{"compound": "C₄CoHgN₄SSe₃", "space_group": "P1", "method": "PBEsol+SOC", "highest spin moment of any atom [μ_B]": 2.419, "maximum absolute site-resolved orbital moment m_orb [μ_B]": 0.145}
{"compound": "CaCuF6", "space_group": "R-3", "method": "DFT (PBEsol)", "highest spin moment of any atom [μ_B]": 0.519}
{"compound": "CeCl₆CsRb₂", "space_group": "R3", "method": "MGGAC", "highest spin moment of any atom [μ_B]": 1.045}
{"compound": "Br₆TiV", "space_group": "P3̄1m", "system": "cell parameters taken from HfVBr₆", "method": "PBEsol+SOC", "highest spin moment of any atom [μ_B]": 2.221, "maximum absolute site-resolved orbital moment m_orb [μ_B]": 0.019}
{"compound": "NiPbF6", "space_group": "R-3", "method": "r2SCAN0", "highest spin moment of any atom [μ_B]": 1.825}
{"compound": "Ga₃InSb₅Ti", "space_group": "R3m", "system": "cell parameters taken from InGa₃AlSb₅", "method": "HISS", "highest spin moment of any atom [μ_B]": 1.193}
{"compound": "Cd₃MnSe₄", "space_group": "P4̄2m", "method": "r2SCAN+rVV10", "highest spin moment of any atom [μ_B]": 4.442}
{"compound": "O₇Sc₂V₂", "space_group": "C2/m", "method": "DFT-LDA", "highest spin moment of any atom [μ_B]": 0.696}
{"compound": "Mn₂OSe", "space_group": "I4̄2d", "system": "cell parameters taken from Cd₂OSe", "method": "DFT-LDA", "highest spin moment of any atom [μ_B]": 4.382}
{"compound": "CuAgCoBr4", "space_group": "I-4", "system": "+1.5% uniaxial strain along [110]", "method": "DFT (r2SCAN)", "highest spin moment of any atom [μ_B]": 2.501, "strain energy per atom [meV/atom]": 0.271, "σ_uniaxial (tensile > 0) [GPa]": 0.208}
{"compound": "BaF₆VZn", "space_group": "P312", "method": "DFT-LDA", "highest spin moment of any atom [μ_B]": 2.517}
{"compound": "Co₂O₆SbSc", "space_group": "R3", "method": "optB86b-vdW", "remark": "not the ground state", "highest spin moment of any atom [μ_B]": 2.562}